When gaseous TiF2(NMe2) (name: (dimethylamido)difluorotitanium) is calculated with PBE0-D3(BJ)//ωB97X-D3(BJ) (remark: not checked against measurements), the vertical ionization energy is 7.70 eV, the adiabatic ionization energy is 7.48 eV and the vertical electron affinity is 0.20 eV.
When gaseous RuCl (name: ruthenium monochloride) is calculated with PBE0-D3(BJ)//ωB97X-D3(BJ) (remark: not checked against measurements; includes a large, rough spin-orbit shift), the vertical ionization energy is 8.27 eV, the adiabatic ionization energy is 8.15 eV and the adiabatic electron affinity is 1.33 eV.
When gaseous MoCp2(OMe)2 (name: bis(cyclopentadienyl)dimethoxomolybdenum) is calculated with B2GP-PLYP-D3(BJ)//ωB97X-D3(BJ) (remark: not checked against measurements), the vertical ionization energy is 6.17 eV and the adiabatic ionization energy is 5.82 eV.
We ran ωB97M-V//ωB97X-D3(BJ) on gaseous Ph (name: phenyl radical) (remark: not checked against measurements) and found that its vertical ionization energy is 9.01 eV, its vertical electron affinity is 0.66 eV and its anion vertical detachment energy is 1.50 eV.
When gaseous HfCp(OH) (name: (cyclopentadienyl)(hydroxo)hafnium) is calculated with PBE0-D3(BJ)//ωB97X-D3(BJ) (remark: not checked against measurements), the vertical ionization energy is 6.30 eV, the adiabatic ionization energy is 5.94 eV, the vertical electron affinity is 0.26 eV, the adiabatic electron affinity is 0.27 eV and the anion vertical detachment energy is 0.27 eV.
When gaseous PH(OH) (name: hydrido(hydroxo)phosphorus) is calculated with PBE0-D3(BJ)//ωB97X-D3(BJ) (remark: not checked against measurements), the vertical ionization energy is 8.63 eV, the adiabatic ionization energy is 8.47 eV, the vertical electron affinity is 0.30 eV, the adiabatic electron affinity is 0.62 eV and the anion vertical detachment energy is 0.92 eV.
When gaseous Nb(NMe2)4 (name: tetrakis(dimethylamido)niobium) is calculated with r2SCAN-D4//ωB97X-D3(BJ) (remark: not checked against measurements), the vertical ionization energy is 5.43 eV and the adiabatic ionization energy is 4.70 eV.
We ran ωB97M-V//ωB97X-D3(BJ) on gaseous BMe(OEt) (name: ethoxo(methyl)boron) (remark: not checked against measurements) and found that its vertical ionization energy is 7.13 eV, its adiabatic ionization energy is 5.42 eV, its adiabatic electron affinity is 0.20 eV and its anion vertical detachment energy is 0.47 eV.
We ran r2SCAN-D4//ωB97X-D3(BJ) on gaseous Li(OAc) (name: (acetato)lithium) (remark: not checked against measurements) and found that its vertical ionization energy is 9.62 eV and its adiabatic ionization energy is 8.74 eV.
When gaseous H2NCH2CH2NH2 (name: ethylenediamine) is calculated with B2GP-PLYP-D3(BJ)//ωB97X-D3(BJ), the vertical ionization energy is 9.22 eV and the adiabatic ionization energy is 7.98 eV.
We ran ωB97M-V//ωB97X-D3(BJ) on gaseous RhCp(CO)(N2) (name: carbonyl(cyclopentadienyl)(dinitrogen)rhodium) (remark: not checked against measurements) and found that its vertical ionization energy is 7.19 eV, its adiabatic ionization energy is 6.88 eV, its adiabatic electron affinity (the anion is in loosely held pieces) is 0.58 eV and its anion vertical detachment energy (the anion is in loosely held pieces) is 1.86 eV.
When gaseous WClBr4 (name: tetrabromochlorotungsten) is calculated with B2GP-PLYP-D3(BJ)//ωB97X-D3(BJ) (remark: not checked against measurements), the vertical ionization energy is 8.09 eV, the adiabatic ionization energy is 8.03 eV, the vertical electron affinity is 3.05 eV, the adiabatic electron affinity is 3.30 eV and the anion vertical detachment energy is 3.38 eV.